fluorine incorporated in place of oxygen in the amorphous In2O3 network, at an O site with original In–O bond lengths of 2.09, 2.10 and 2.17 Å by HISS (remark: a learned potential made the glass; not checked against measurements; one site in one model) => energy of the oxygen vacancy filling reaction with half a molecule of F2 (defect charge 0 unfilled and +1 filled, Fermi level at the conduction band minimum, negative if favoured) -5.18 eV, energy of the oxygen vacancy filling reaction with half a molecule of F2 (defect charge +2 unfilled and +1 filled, Fermi level at the conduction band minimum, negative if favoured) -4.94 eV
rutile-structured TiO2 with 2 aluminum substituted for titanium and 1 missing oxygen atom per 16 formula units, lowest arrangement found, (110) film at 0% biaxial strain, space group Fmm2, the ideal rutile cell's axes a ≤ b, single domain at 0 K and fixed strain by r²SCAN+rVV10 with PBEsol's Born charges and ε∞ (remark: this method missed its lab check; functionals disagree on whether it's polar; for one orientation of the dopants; the cell is polar, so this may be a frozen ferroelectric's response; undoped rutile TiO2 comes out much too soft) => isotropic average of the static dielectric tensor 373, static εr perpendicular to the film surface 128, εa(0) 95.4, b-axis static dielectric constant 95.4, total (ionic + electronic) dielectric constant in the c direction 930
LuPtSi (Pnma), DFT-r2SCAN optimised structure, b0 < a0 < c0 by LAK + Boltzmann transport with a constant mean free path (remark: not checked against measurements) => orbital contribution to the transverse MR ratio (3-axis avg., B·λ = 100 T·nm) 2.3 %, orbital contribution to the transverse MR ratio (3-axis avg., B·λ = 1000 T·nm) 47 %, longitudinal orbital MR (three-axis average, field × mean free path = 100 T nm) 1.4 %, longitudinal orbital MR (three-axis average, field × mean free path = 1000 T nm) 25 %
SiF3N(CH3)2 bound to the Si-terminated (210) face of HfSi (unit cell with b < c < a) by detailed balance with unit sticking on optB88-vdW//rev-vdW-DF2 (remark: the same calculation in rev-vdW-DF2 missed its lab check on binding energies) => log10 of the desorption rate constant in s⁻¹ at 200 °C 8.0, log10 of the desorption rate constant in s⁻¹ at 300 °C 9.7, log10 of the desorption rate constant in s⁻¹ at 400 °C 10.9
reaction CH3CH2OH* + Cl* → CH3CH2O* + HCl* on the Co(0001) surface by rev-vdW-DF2 => r(O···H) of the scissile bond in the transition structure 1.89 Å, forming H-Cl bond distance at the TS 1.33 Å, ν_imag of the transition state (magnitude, slab frozen) 80 1/cm, net QTAIM charge on the adsorbate in the transition state -0.60 e, zero-point energy correction to the forward activation energy -0.13 eV
Lu2ReC2 (Pnma), DFT-r2SCAN optimised structure, b0 < a0 < c0 by PBEsol + Boltzmann transport with a constant mean free path (remark: not checked against measurements) => orbital contribution to the transverse MR ratio (3-axis avg., B·λ = 100 T·nm) 1.7 %, orbital contribution to the transverse MR ratio (3-axis avg., B·λ = 1000 T·nm) 40 %, longitudinal orbital MR (three-axis average, field × mean free path = 100 T nm) 0.90 %, longitudinal orbital MR (three-axis average, field × mean free path = 1000 T nm) 21 %
I loss from SiFI* to give SiF* and I* on the Si-terminated (10-11) facet of hexagonal-phase MoSi2 by optB88-vdW//rev-vdW-DF2 (remark: not checked against measurements; the surface itself rearranges) => energy change of the surface reaction, each species adsorbed on its own -0.42 eV
ZnO:Si (P63mc, [Si] = 2.6×10²¹ cm⁻³, 6.25% of Zn sites), periodic neutral impurities, r2SCAN lattice of the undoped host, spin-orbit coupling neglected by HSE06 on r²SCAN geometries (remark: this method missed its lab check; the Fermi level is uncertain) => Fermi energy referenced to the VBM 4.383 eV, blue shift of the absorption edge 2.230 eV